Computed values

amorphous indium gallium zinc oxide (In:Ga:Zn = 1:1:4 in atomic ratio) with interstitial hydrogen, 24 sites able to capture electrons sampled, EF − E_CBM = 0 by HSE06 (relaxed in HSE06) (remark: a learned potential made the glass) → share of sites whose stable charge is +1 96 %, share of sites whose stable charge is -1 4 %
Σ21 (4-21)[11-2] symmetric tilt grain boundary in fcc Ir by PBEsol + spin-orbit coupling + Landauer transport (remark: the same calculation in r2SCAN missed its lab check) → specific resistance 0.619 fΩ m², mean electron reflection probability 54.6 %, Landauer conductance per area 0.8808 ×10¹⁵ S/m²
dissociation step *Al(CH3)Cl2 → *AlCl2 + *CH3 on the (110) facet of NiAl terminated by both Al and Ni by harmonic transition-state theory on rev-vdW-DF2 (remark: this method missed its lab check on barriers) → log10 of the forward rate constant in s⁻¹ (200 °C) 5.0, log10 of the forward rate constant in s⁻¹ (300 °C) 6.3, log10 of the forward rate constant in s⁻¹ (400 °C) 7.2, log10 of the backward rate constant in s⁻¹ (300 °C, per site at unit coverages) 10.3, log10 of the reaction probability per collision from the gas (300 °C) 0.0
the reaction CH2CCH* → CHCCH* + H* on Ni/Si-terminated NiSi(111) by r²SCAN+rVV10//rev-vdW-DF2 (remark: not checked against measurements) → reaction energy (each species adsorbed separately) -0.23 eV
the reaction Ru(acac)2(CO)2* + H* → Ru(acac)(CO)2* + Hacac* on Ru(10-15), Hacac: acetylacetone (enol), acac: acetylacetonate by rev-vdW-DF2 (remark: this method puts whole depositions too far uphill) → reaction energy (each species adsorbed separately) -2.22 eV
initially clean Al(111) after adsorption of 3.6 N atoms per nm², removal of one surface atom as Al(g), 0.83 nm² supercell by rev-vdW-DF2//r²SCAN+rVV10 (remark: not checked against measurements; a rebuilt layer, which a real surface needn't reach; an upper bound) → removal energy (at the easiest site found, with any ligands taken from the surface) 4.15 eV
amorphous InGaZnO4 of low density (5.53 g/cm³), O atom (bonded to 2 Ga and 1 Zn; 3.26 Å from the defect) at interstitial H (charge -1; as a hydroxyl; nearest metals Ga at 2.3 Å, Zn at 2.6 Å, In at 2.8 Å, In at 2.8 Å and Zn at 2.9 Å) by LAK on r²SCAN geometries (remark: such values missed their lab check; a learned potential made the glass; it may ionize in a larger cell; metals trap two of the electrons, and in HSE06 such forms are almost never as stable as charge +1; includes a lasting rearrangement of the glass) → quadrupole coupling C_Q of ¹⁷O 5.27 MHz
dissociative electron capture by gaseous SeO2F2 to give SeOF2⁻ and atomic oxygen by CCSD(T)//ωB97X-D3(BJ) (remark: not checked against measurements) → thermochemical threshold energy at 0 K 0.39 eV